Compound & System & Functional & Remark & Result \\
\hline
thermal atomic layer deposition of Mo on Mo(110) from MoOCl3 and Al(CH3)3, with MoOCl3 dosed first & doses: 10 Pa for 2 s then 100 Pa for 10 s, with 5 s purges & a mean-field microkinetic model on RPBE//rev-vdW-DF2 (worse than guessing on published processes) & this model missed its lab check; saturation is unsure, as dense layers rebuild the surface; no growth of Mo, with solid C favoured; that may be false, as this functional puts deposition too far uphill; not yet steady & net Mo growth per cycle (200 °C) 0.00 atoms/nm² \\
thermal ALD of Mo3Si on Si-terminated Mo3Si(110) using MoO2Cl2, Si2Cl6 and H2 in sequence & doses: 10 Pa for 2 s then 100 Pa for 10 s then 100 Pa for 10 s, with 5 s purges & a mean-field microkinetic model on r2SCAN+rVV10//rev-vdW-DF2 (worse than guessing on published processes) & this model missed its lab check; some by-products' volatility is assumed; saturation is unsure, as dense layers rebuild the surface; self-limited growth, off the film's composition, with solid SiO2 favoured; the amount may depend on the film's assumed reach & net Mo growth per cycle (400 °C) 2.5 atoms/nm²; net Si growth per cycle (400 °C) 2.1 atoms/nm² \\
thermal ALD of MoSi2 on Si-terminated tetragonal MoSi2(112) from MoH2Cp2, then SiH4, then H2 & doses: 10 Pa for 2 s then 100 Pa for 10 s then 100 Pa for 10 s, with 5 s purges & a mean-field microkinetic model on RPBE//rev-vdW-DF2 (worse than guessing on published processes) & this model missed its lab check; growth from the precursor alone may be false; the model has no sink for the precursor's carbon, so any that stays limits growth; saturation is unsure, as dense layers rebuild the surface; no growth of MoSi2; that may be false, as this functional puts deposition too far uphill & net Mo growth per cycle (400 °C) 0.00 atoms/nm²; net Si growth per cycle (400 °C) 0.00 atoms/nm² \\